DFT results

Formula & Symmetry & Case & Functional & Remark & Result \\
\hline
hydroxylated (101) face of α-cristobalite SiO2 with 4.9 OH nm⁻² present as single silanols & - & band of the C-C stretch of CH bonded to two C and Hf (the higher in wavenumber of 2 such; 4 modes per cell) at the reacting site after the step O-H* + HfCp2Me2 → O-Hf(C5H5)2Me* + CH4, 1.6 nm² supercell & r2SCAN+rVV10 & the product may have lower forms & bond length averaged over the stretching bonds 1.415 Å; Cartesian interatomic force constant along the bond 29.3 eV/Å² \\
MgSe2Zn & P-4m2 & Cl interstitial defect, ordered alloy & DD-RSH-CAM & a lower state may be missing; a charge may not be stable; the guest may have taken a host atom's site; this method missed its lab check & (+2/+1) double donor level above the valence band 0.13 eV; (+2/+1) double donor level below the conduction band 3.62 eV \\
indium zinc oxide (amorphous, 1 In per 1 Zn) & - & In atom (bonded to 5 O; 3.28 Å from the defect) at an O vacancy (charge +2; the missing O was bonded to 2 In and 2 Zn; nearest metals Zn at 2.1 Å, Zn at 2.2 Å, In at 2.3 Å, In at 2.8 Å and In at 3.3 Å) & r2SCAN meta-GGA & not checked against measurements; a learned potential made the glass; without the cell's charged background, about 0.2 eV higher per unit of positive charge; with the core hole its sign may differ & initial-state chemical shift of the In 1s binding energy from its mean in the defect-free film 0.36 eV; initial-state In 1s core-level binding energy shift relative to the same atom in the defect-free structure 0.15 eV \\
Si(111) slab with every first-layer Si singly terminated by H & - & B atom (bonded to 4 H, and to Si of the surface) of intact adsorbed BH3, coverage = 0.87/nm2 & r2SCAN+rVV10 & - & minimum B–H bond length 1.20 Å; longest B-H bond distance 1.29 Å; adsorbate–surface B–Si bond length 2.22 Å; height z (z = 0 at the top heavy atom of the adsorbate-free surface) 2.2 Å \\
one Cs adatom on free-standing monolayer 1H-MoS2 with three vacant S columns around one ring & - & - & RPBE on r2SCAN+rVV10 geometries & not checked against measurements & through-sheet diffusion barrier from where the atom lands 6.92 eV \\
wurtzite AlN & P63mc & Si on Al's site next to Ti on Al's site, charge +1, spin 1/2, about C1 symmetry, nucleus: Al with 4 N at 1.86 to 1.95 Å, 3.15 Å from the atom with the most spin & DD-PBE0 on HSE06 geometries & - & ²⁷Al quadrupolar coupling constant 4.85 MHz; net spin within the atom's Voronoi cell 0.003 electrons \\
wurtzite GaN & P63mc & F on N's site next to S on N's site, net spin 1 μB at charge +2 and 0 μB at charge +1 & r2SCAN meta-GGA & one charge is never the lowest (negative U); the pair isn't bound at some charges; such barriers missed their lab check, and real ones can be far lower & classical barrier for electron capture at charge state +2 (configuration-coordinate diagram) 0.04 eV; Eb (Marcus), electron capture, q = +2 0.04 eV; Eb (Marcus), hole capture, q = +1 0.00 eV \\
CNb & Fm-3m & Cd diffusion via vacancies, on the Nb sublattice, in a pair with one Nb vacancy & PBEsol on r2SCAN geometries & not checked against measurements; the ideal crystal is unstable in this method; an upper bound; activation energies built on it missed their lab check & migration barrier in all three dimensions 3.28 eV; highest saddle-point energy for solute jumps, relative to the most stable solute–vacancy pair 1.18 eV \\
hydroxylated m-HfO2(-111) with 2.3 terminal OH, 2.3 bridging OH and 2.3 H2O per nm² & - & surface Hf atom (bonded to 6 O, and to N of the adsorbate; 1.9 Å below the adsorbate-free surface's top heavy atom) beside reacted Hf(NEtMe)4 (turned into C12H33HfN4 (with H from the slab, on Hf and O)), coverage = 0.76/nm2 & PBEsol ΔSCF on r2SCAN+rVV10 geometries & its lab check passed, but had no case like this; its calibration, in a metal, may not carry over; other products may be lower; less sure for a transition metal in a compound & binding energy Eb of the hafnium 4f7/2 level with respect to the vacuum level of the surface without adsorbates (calibrated to one measured line) 20.55 eV \\
the reaction SiH3Cl* → SiH3* + Cl* on Si-terminated CoSi2(111) precovered with 2.7 Me-amd per nm² & - & 1.49 nm² cell, Me-amd: N,N'-dimethylacetamidinate & RPBE//rev-vdW-DF2 & the layer has a lower arrangement that the search missed; the saddle is mainly another motion than the bond's breaking; the clean surface's cell may differ in width; it binds differently on the clean surface & transition-state energy relative to that on the clean surface, both referenced to the gas phase 0.56 eV \\
SiO2 on 4H-SiC(11-20) & - & C atom (bonded to 3 Si at 1.79 to 1.80 Å; 2.1 Å from the defect's centre; 3.6 Å into the 4H-SiC from the interface) at a Si vacancy (charge -2; spin moment 2 μB; 5.3 Å into the 4H-SiC from the interface) in a stack & r2SCAN ΔSCF on HSE06 geometries & atoms' shifts narrowly missed their lab check; one small model of the interface; the mean of any spin-split line & C 1s BE shift vs. the same atom without the defect -2.65 eV \\
oxidative attack of aqueous ClO⁻ on the Si–Ge bond of the SiH3–GeH3 cluster model of SiGe & - & etchant conc. 1 M, single-step oxidation, 3 added explicit H₂O & LC-ωPBE-D3(BJ)/SMD//B3LYP-D4 & this method missed its lab check & G_rel of the reactant complex (RC) at 25 °C, with the infinitely separated reactants set to zero 27.5 kJ mol⁻¹; Gibbs energy of the transition state relative to the separated reactants (Si-O forms, Ge-O forms, Si-Ge breaks and O-Cl breaks, 25 °C) 84.4 kJ/mol; G(product complex) − G(separated reactants) at 25 °C -377.7 kJ mol⁻¹ \\
β-Ga2O3 & C2/m & H interstitial defect next to interstitial O, overall spin moment 1 μB when the defect charge is 0, 0 μB when it is -1, metastable arrangement when it is 0 & DD-r2SCAN + one-dimensional multiphonon theory with HSE06 coupling & one charge is never the lowest (negative U); the carrier changes its orbital on the way; such values missed their lab check badly, and real capture can be far faster & electron trapping cross-section at 300 K, direct multiphonon mechanism, trap charge 0 before capture 1.5e-15 cm² \\
reaction Cu(hfac)(vtms)* → Cu(vtms)* + hfac* on Al-terminated θ-CuAl2(001) precovered with 1.6 CH3CH(CH2)CH3 per nm² & - & 1.83 nm² cell, hfac: hexafluoroacetylacetonate, vtms: vinyltrimethylsilane, SiC5H12 & rev-vdW-DF2 & this method missed its lab check on clean surfaces' barriers; the layer has a lower arrangement that the search missed; the clean surface's value is doubtful & transition-state energy relative to that on the clean surface, both referenced to the gas phase -0.14 eV \\
polar orthorhombic (Pca21) Hf0.5Zr0.5O2 with Ba on 6.25% of the cation sites and W on 6.25% of the cation sites & - & stress-free, one quasi-random Hf14Zr14Ba2W2O64 cell, single domain, axis 1 the long one and 3 along the polarization as counted from fluorite & DFT-LDA & not checked against measurements & stiffness coefficient C44 80 GPa; stiffness coefficient C55 75 GPa; stiffness coefficient C66 111 GPa \\
(110) superlattice composed of the perovskites SrTiO3 and SrZrO3 & - & unstressed stack of alternating 2- and 2-cation-plane slabs, Pc & DFT (PBEsol) & not checked against measurements & frequency of the lowest optical mode at Γ in the 80-atom cell without LO-TO splitting 64 cm-1; highest zone-centre optical phonon frequency in the 80-atom cell without LO-TO splitting 807 cm-1 \\
CMo & P-6m2 & Be diffusion via vacancies, on the C sublattice, in a pair with one C vacancy & r2SCAN meta-GGA & - & Bader charge on Be in the most stable configuration 1.28 e; magnetic moment of the beryllium atom in the minimum-energy configuration 0 Bohr magnetons; ΔV_rel (ground state) 3.9 Å^3; shortest Be–C interatomic distance in the most stable configuration 1.73 Å; shortest Be–Mo interatomic distance in the most stable configuration 2.22 Å \\
rutile SnO2 & P42/mnm & Nb on Sn's site next to a vacancy of Sn, charge -2, spin 1/2, about C1 symmetry, nucleus: O with 2 Sn at 2.06 to 2.10 Å, with the most spin & r2SCAN on HSE06 geometries & in a test radical the isotropic part was over 25% off the all-electron value & isotropic part of the ¹⁷O hyperfine tensor -99.5 MHz; anisotropic part b of the ¹⁷O hyperfine interaction (A∥ = a_iso + 2b) -125 MHz \\
the aqueous oxidation of the Ge-Ge bond of Ge(GeH3)3-GeH3 (a cluster model of germanium) by H2O2 with NH3 & - & 3 further explicit waters, etchant at 1 mol/L, its parts already together, one-step oxidation & ωB97M-V/C-PCM//B3LYP-D4 & this method missed its lab check; probably too high, as this functional overestimates saddles with a long O-O bond & activation Gibbs energy ΔG‡ with respect to separated reactants, 2 Ge–O bonds forming as Ge–Ge and O–O bonds break, with H transfer, 25 °C 155.6 kJ mol⁻¹ \\
polar orthorhombic (Pca21) ZrO2 with Zn on 3.12% of the cation sites and compensating vacancies on 1.56% of the O sites & - & (001) film, biaxial strain ε = +2%, one quasi-random cation arrangement in a Zr31ZnO63 cell & r2SCAN+rVV10 & not checked against measurements & tr(ε^S)/3 (static, relative) 27.3; clamped out-of-plane dielectric constant of the film (static) 29.4; direction-averaged optical permittivity 4.99; static dielectric tensor component ε11 at fixed strain, with 1 along the long axis a 22.0; static relative permittivity εr along the b axis at constant strain 30.6; low-frequency dielectric constant along [001], the polar axis, at constant strain 29.4 \\
indium zinc oxide (amorphous, 2 In per 1 Zn) & - & H atom (neighbours In at 1.74 Å (which has 4 O); nearest O at 2.62 and 2.71 Å) at an O vacancy holding two H (charge 0; as two H on metals; the missing O was bonded to 1 In and 2 Zn; nearest metals Zn at 2.0 Å, In at 2.1 Å, Zn at 2.3 Å, In at 3.4 Å and In at 3.4 Å) & r2SCAN meta-GGA & such values missed their lab check, which had only other elements; a learned potential made the glass & nuclear quadrupole coupling constant C_Q of ²H 0.062 MHz; quadrupolar asymmetry 0.08 \\
4H-SiC & P63mc & S on C's site next to Ti on Si's site, 4H polytype, charge 0, spin 1, on the quasi-cubic site of C and the quasi-cubic site of Si, about C3v symmetry, nucleus: Ti with 4 C at 2.05 to 2.50 Å and 1 S at 2.31 Å, part of the defect and with the most spin & r2SCAN on HSE06 geometries & - & net spin within the atom's Voronoi cell 1.146 electrons \\
a-In–Ga–Zn–O with cation ratio In:Ga:Zn = 1:3:6 & - & O atom (bonded to 2 Ga and 1 Zn; 1.95 Å from the defect) at an O vacancy holding two H (charge +2; as one H on metal and a hydroxyl; the missing O was bonded to 2 Ga and 1 Zn; nearest metals Ga at 1.8 Å, Ga at 1.9 Å, Zn at 2.6 Å, Zn at 3.2 Å and Ga at 3.4 Å) & HSE06 on r2SCAN geometries & such values missed their lab check; a learned potential made the glass & ¹⁷O quadrupolar coupling constant C_Q 3.65 MHz \\
cubic InP & F-43m & P-site C next to P-site C, net charge +1, electron spin 1/2, roughly Cs local symmetry & r2SCAN on HSE06 geometries & this charge is never the stable one & net unpaired spin on all carbon atoms combined 0.00 electrons; net unpaired spin on all indium atoms combined 0.58 electrons; net unpaired spin on all phosphorus atoms combined 0.42 electrons \\
bilayer of GaSe-type GaInS2 (S-In-Ga-S from the bottom) on GaSe-type GaInS2 (S-Ga-In-S from the bottom) in AbbA BaaB stacking & - & stacking sequence read from the bottom up, capital letters denote anions & r2SCAN+rVV10 & not checked against measurements & vertical separation between the closest atomic planes of neighboring layers 3.095 Å; frequency of the shearing vibration between rigid layers 14.7 cm-1; interlayer breathing frequency ωLB in the rigid-layer model 28.8 cm-1 \\
amorphous In-Zn oxide (In:Zn = 1:2) & - & Zn atom (bonded to 4 O; 3.38 Å from the defect) at an O vacancy holding one H (charge -1; as H on metal; the missing O was bonded to 5 Zn; nearest metals Zn at 1.8 Å, Zn at 1.9 Å, Zn at 2.1 Å, Zn at 2.2 Å and Zn at 2.3 Å) & LAK on r2SCAN geometries & such values missed their lab check; a learned potential made the glass; it may ionize in a larger cell; metals trap two of the electrons, and in HSE06 such forms are almost never as stable as charge +1; the sign means little, as η is near 1 & ⁶⁷Zn quadrupolar coupling constant C_Q -12.9 MHz \\
β-Si3N4(10-10) with 4.5 NH2/nm² and 4.5 NH/nm² & - & loss peak (mostly the scissor of NH2 bonded to Si) in the infrared difference spectrum (after less before, reacting groups only, field normal to the surface, 20 cm-1 line width) of the step N-H* + Hf(NMe2)4 → N-Hf(NMe2)3* + HNMe2, 1.3 nm² supercell & r2SCAN+rVV10 & such values missed their lab check in r2SCAN+rVV10; the product may have lower forms & harmonic vibrational wavenumber ν̃ 1583 cm-1 \\
dissociation of adsorbed CH3C(O)CHC(CH2)O into adsorbed CH2C(O)CHC(CH2)O and H on Rh(100) & - & - & rev-vdW-DF2 & - & C-H bond length in the transition state (breaking bond) 1.41 Å; imaginary frequency of the transition state (magnitude, rigid slab) 748 cm-1; net Bader charge of the adsorbate at the transition state -0.86 e; zero-point energy contribution to the forward activation barrier -0.13 eV \\
bare W(110) surface & - & ordered monolayer of the phosphonic acid C11H23O3P (R-PO(OH)2 → RPO3H* + ½ H2, R = undec-10-enyl) & rev-vdW-DF2 & this kind of calculation missed its lab check & coverage Γ of lowest E per molecule (tested at 3.54, 4.04 and 4.72) 4.72 molecules/nm² \\
GaInO4Zn & P2/m & Zn antisite on the Ga site next to the O vacancy, Ga and Zn ordered in rows, charge 0, spin 1/2, on the O site with 2 Ga and 2 Zn at a mean 1.99 Å, about Cs symmetry, nucleus: O with 1 Zn at 1.97 Å and 3 In at 2.17 to 2.18 Å, 1.97 Å from the atom with the most spin, mean of 2 alike & HSE06 hybrid DFT & this charge is never the stable one & isotropic part of the ¹⁷O hyperfine tensor -47.3 MHz; anisotropic part b of the ¹⁷O hyperfine interaction (A∥ = a_iso + 2b) -4.84 MHz; ¹⁷O quadrupolar coupling constant CQ -1.04 MHz; η_EFG 0.42; net spin within the atom's Voronoi cell 0.038 electrons; s-orbital spin population in the atom's PAW sphere 0.005 electrons \\
gallium zinc oxide (amorphous, 2 Ga per 1 Zn) & - & 13 O atoms (those within 4 Å of the defect) at an O vacancy holding one H (charge +1; as H on metal; the missing O was bonded to 3 Ga; nearest metals Ga at 1.6 Å, Ga at 2.7 Å, Ga at 3.2 Å, Ga at 3.4 Å and Zn at 3.4 Å) & r2SCAN meta-GGA & not checked against measurements; a learned potential made the glass; without the cell's charged background, about 0.2 eV higher per unit of positive charge & average initial-state O 1s core-level binding energy shift relative to the same atoms in the defect-free structure 0.05 eV \\
indium zinc oxide (amorphous, 5 In per 1 Zn) & - & O atom (bonded to 4 In and 1 Zn; 3.46 Å from the defect) at an O vacancy (charge +2; the missing O was bonded to 2 In and 1 Zn; nearest metals Zn at 2.3 Å, In at 2.5 Å, In at 2.9 Å, Zn at 3.2 Å and In at 3.2 Å) & r2SCAN meta-GGA & not checked against measurements; a learned potential made the glass; without the cell's charged background, about 0.2 eV higher per unit of positive charge; with the core hole its sign may differ & initial-state chemical shift of the O 1s binding energy from its mean in the defect-free film 0.26 eV; initial-state O 1s core-level binding energy shift relative to the same atom in the defect-free structure 0.08 eV \\